DFT results

GGA-PBEsol gives Cr2Ru [I4/mmm] a ρ$_{calc}$ of 9.45 g/cm^3, an energy above the convex hull of competing phases of 124 meV atom⁻¹ and a density of states at the Fermi level of 1.29 per eV per atom.
ensemble Monte Carlo (on r²SCAN's valleys corrected by HSE06, with an input set by hand) gives ordered Mg$_{0.25}$Zn$_{0.75}$Se [I$\bar{4}$2m] (bands: hse06, direction: fastest, kelvin: 300, field: 20, length: 50, mass: 0.155, screening: 0.063) (remark: with an input chosen by hand) a peak electron drift velocity of 1.72 10⁷ cm/s, a field strength at which the electron drift velocity rises to 90% of its maximum of 38 kV/cm, a field E$_{peak}$ of maximum electron drift velocity of 49 kV/cm, a drop in electron drift velocity from its peak to its value at twice the peak field of 31 %, a drift velocity of electrons in an electric field of 20 kV/cm of 0.88 10⁷ cm/s and an ensemble-averaged electron energy at a field strength of 20 kV/cm of 0.055 eV.
r²SCAN predicts that Gd$_2$Cu$_2$As$_3$O [P2$_1$/m] has a bulk modulus of 89 GPa.
r²SCAN gives A15 Cr$_3$Ge a volume of 12.8 Å3/atom.
r²SCAN with the gap of HSE06, with independent particles predicts that CaBi2Ta2O9 [Cmc21] has a maximum principal index of refraction at λ = 450 nm of 2.34.
r²SCAN predicts that the (100) surface of Ca3RhC4 [C2/m] has a vacuum work function of 1.73 eV.
r²SCAN gives a (301)-oriented surface of Y$_2$InGa$_2$ [P4/mbm] a vacuum work function of 3.71 eV.
r²SCAN+rVV10 gives Mg$_3$MnTe$_4$ [P$\bar{3}$m1] a G of 25 GPa and a Young's modulus (Y) of 65 GPa.
HSE gives AgHgS [C2/m] a magnetic moment per atom of 0.00 Bohr magnetons per atom.
HSE06 with independent particles gives Te$_3$SeO$_8$ [P$\bar{1}$] (wavelength: 532) an absorption coefficient α at λ = 532 nm from the HSE06 band structure of 0 per μm, a HSE06 high-frequency dielectric constant in the independent-particle approximation of 4.45 and an Abbe number from the HSE06 band structure of 22.2.
phonons alone in r²SCAN, at 300 K predicts that Ti6C3O2 [C2/m] has a mean free path of conduction electrons at 300 K with the r2SCAN meta-GGA of 8.1 nm.
r²SCAN+rVV10 predicts that Co$_3$Ni$_{13}$ [Im$\bar{3}$m] has a largest atomic magnetic moment of 2.02 μB, a saturation magnetization of 1.05 T, an abs((N_↑ − N_↓)/(N_↑ + N_↓)) at E$_F$ of 77 % and a lowest energy among non-FM spin configurations, referenced to FM of 30 meV per magnetic atom.
G₀W₀@r²SCAN predicts that Zr8C3N4 [C2/m] has a hot-electron lifetime at 2 eV (G0W0) of 8.1 fs, a G0W0 electron inelastic mean free path at 2 eV of 4.3 nm, a G0W0 electron inelastic mean free path at 5 eV of 0.6 nm, a G0W0 hole lifetime at 2 eV of 11.1 fs and a hole λ$_{inel}$ (2 eV, G₀W₀) of 3.9 nm.
r²SCAN+rVV10 predicts that chalcopyrite CdSnP$_2$ [I$\bar{4}$2d] has a ρ$_{calc}$ of 4.83 g/cm^3, an energy above the convex hull of competing phases of -31 meV atom⁻¹ and a cohesive energy E$_c$ of 3.13 eV atom⁻¹. As measured, it has a density of 4.86 g/cm³ (chalcopyrite, from lattice constants).
DD-r²SCANH predicts that CaB$_2$O$_4$ [Pbcn] has a calculated E$_g$ of 9.33 eV.
HSE predicts that NbTe$_4$Br [C2/c] has a formation energy per atom of -0.47 eV atom⁻¹.
Boltzmann equation in r²SCAN+D4 gives AlSiS [R$\bar{3}$m] an off-diagonal share of the lattice thermal conductivity at 300 K from r2SCAN Boltzmann transport of 0.31 %, an average κ$_L$ at 300 K (BTE, r2SCAN) of 30.04 W/m-K, a mean phonon Γ/ω (r2SCAN+vdW, 300 K) of 0.5 %, a lowest directional κ$_L$ at 300 K (r2SCAN, phonon BTE) of 3.13 W/m-K and a κ$_{lat}$ anisotropy (most conductive over least conductive direction) at T = 300 K in r2SCAN with a dispersion correction of 13.9.
r²SCAN+rVV10 predicts that AcAs [Fm-3m] has a G of 42 GPa and a Young's modulus (Y) of 104 GPa.
r²SCAN+U+rVV10 gives a (0001)-oriented surface of K$_2$TiF$_6$ [P$\bar{3}$m1] a specific surface energy of 0.30 J m-2.
r²SCAN predicts that Ca$_2$Ni$_2$Cu [Immm] has a magnetic moment per atom of 0.00 Bohr magnetons per atom.
r²SCAN+rVV10 predicts that spinel HgIn$_2$S$_4$ has a formation energy per atom of -0.65 eV atom⁻¹.
r²SCAN predicts that a (211)-oriented surface of ScHf$_5$Si$_4$ [P4/m] has a specific surface energy of 2.00 J m-2.
full matrix elements in PBEsol, on HSE06's bands predicts that BaAs$_2$O$_6$ [P$\bar{3}$1m] has an electron mobility calculated with full electron–phonon matrix elements of 52 cm²/Vs.
Meep, on r²SCAN+rVV10 gives Sc$_2$PbTe [R$\bar{3}$m] a 365 nm extinction ratio as a wire-grid polarizer of 26.0 dB and a WGP transmittance at 365 nm of 65 %.